Within optB86b-vdW on r²SCAN geometries, Sb on Si's site in MoSi2 [I4/mmm] (remark: not checked against measurements; may not be converged with the cell's size) is found to have a Sb impurity formation energy, referenced to bulk Sb and bulk Si of 2.15 eV.